{"compound": "Aurivillius-phase strontium bismuth tantalum oxide", "space_group": "Cmc2₁", "system": "cerium-for-strontium substitution", "method": "hybrid DFT (HSE06)", "shortest Ce–O separation, defect charge +2 [Å]": 2.20, "displacement of Ce from the lattice site in charge state +2 [Å]": 0.13, "shortest Ce–O separation, defect charge +1 [Å]": 2.41, "displacement of Ce from the lattice site in charge state +1 [Å]": 0.03}
{"compound": "wurtzite beryllium monoxide", "system": "cerium-for-beryllium substitution", "method": "DD-RSH-CAM", "shortest Ce–O separation, defect charge -1 [Å]": 2.20, "displacement of Ce from the lattice site in charge state -1 [Å]": 0.22, "shortest Ce–O separation, defect charge -2 [Å]": 2.19, "displacement of Ce from the lattice site in charge state -2 [Å]": 0.36, "shortest Ce–O separation, defect charge -3 [Å]": 2.20, "displacement of Ce from the lattice site in charge state -3 [Å]": 0.36}